DFT results

At the vdW-DF3-opt2 level, the (11$\bar{2}$0) surface of PdGaO$_2$ in R$\bar{3}$m (5.9 Å thick film) shows an electron affinity (EA) of 5.11 eV.
According to MS-PBEl, PtSi (platinum silicide) in I4/mcm has a computed band-gap energy of 0.00 eV. When PtSi (B31, Pnma) is measured, the band gap is 0 eV (a metal, no gap).
According to hybrid DFT (HSE06), Nb-site W in orthorhombic potassium niobate (1 out of 6) has a computed maximum gap around the Fermi energy of 2.697 eV and a computed HOMO-LUMO energy gap ΔE$_{HL}$ of 0.000 eV.
According to DFT (r2SCAN), Eu substituting for K in KBaCoH6 in F-43m (1 in 8) (remark: doubtful) has a cell spin magnetic moment of 7.25 μ_B and a largest atomic spin magnetic moment of 6.532 μ_B.